Formula; Symmetry; System; Theory; Remark; γ_surf [J m⁻²]; experiment
orthorhombic Bi2BeO4; Fddd, no. 70; (101) facet; r²SCAN; perhaps lowered by a distortion; 0.2; -
Mo2B; I4/m; (121) surface; r²SCAN; -; 3.3; -
MgAl4Te7; C2; (102) surface; r²SCAN; -; 0.4; -
cubic Ag3VSe4; P-43m, no. 215; (100) facet; r²SCAN+rVV10; -; 0.4; -
cubic Bi12SnO20; I23, no. 197; (110) facet; r²SCAN; may be polar; 0.7; -
rhombohedral Na3Zr4Se7; R3, no. 146; (02-21) facet; r²SCAN; perhaps lowered by a distortion; 0.5; -
cubic Mn2TiGe; Fm-3m, no. 225; (100) facet; r²SCAN; -; 1.5; -
KCo2Te2; Cmmm; (111) surface; r²SCAN; -; 0.3; -
trigonal Mg2SiO4; P-3m1, no. 164; (11-21) facet; r²SCAN; -; 1.4; -
Zr10Ir9AuGe2Sb8; Cm; (101) surface; r²SCAN+rVV10; may be polar; 2.0; -
monoclinic Cs4Fe3AuAl3H18; P2/m, no. 10; (110) facet, treated as non-magnetic; r²SCAN+rVV10; -; 0.2; -
cubic CoIr2S4; Fd-3m, no. 227; (311) facet; r²SCAN+rVV10; -; 1.5; -
orthorhombic ScTaB4; Immm, no. 71; (001) facet; r²SCAN; -; 3.8; -
ZrRuOsSi; P4/nmm; (001) surface; r²SCAN; -; 2.3; -
HfTa8MoGa2; Cccm; (010) surface; r²SCAN; -; 2.5; -
orthorhombic NaGaBiSb3; Pnma, no. 62; (103) facet; r²SCAN+rVV10; -; 0.6; -
tetragonal LiBiSe2; P4_12_12, no. 92; (101) facet; r²SCAN+rVV10; -; 0.4; -
triclinic Sn4WO11; P-1, no. 2; (100) facet; r²SCAN; -; 0.8; -
orthorhombic Y2HfO5; Cmcm, no. 63; (100) facet; r²SCAN; -; 1.0; -
tetragonal TiF4; I4/mmm, no. 139; (112) facet; r²SCAN+rVV10; perhaps lowered by a distortion; 0.3; -
ScAl3O6; Cm; (100) surface; r²SCAN; -; 0.7; -
orthorhombic Li10Au3Zn4GaAl2As10; C222, no. 21; (151) facet; r²SCAN; may be polar; 0.5; -
Pr2FeAlN4; P21/m; (10-1) surface; r²SCAN; -; 1.1; -
cubic B2O3; I2_13, no. 199; (100) facet; r²SCAN; -; 0.6; B2O3 (phase not stated): mean surface energy = 0.096 J/m² (solid)